W(110) (clean surface), reaction [C4H3N]H* + MoCl5 → [C4H3N]MoCl4* + HCl at a full inhibitor layer of pyrrole (bound by pyrrole → C4H4N* + ½ H2; 4.7 per nm²), 1.48 nm² cell by optB88-vdW//r²SCAN+rVV10 (remark: not checked against measurements; from a constrained structure, not a true saddle; the adsorbed precursor is ionized, so this holds only at about one per cell) => activation barrier (from the adsorbed state) 1.37 eV
otherwise clean Si(001)-(2×1) surface, reaction H* + H* → H2(g) (recombinative desorption) at the two atoms of one dimer (Si-H and C-H), 2.36 nm² cell by r²SCAN+rVV10 => zero-point correction to the activation barrier -0.15 eV, zero-point correction to the reaction energy (to the separated products) -0.24 eV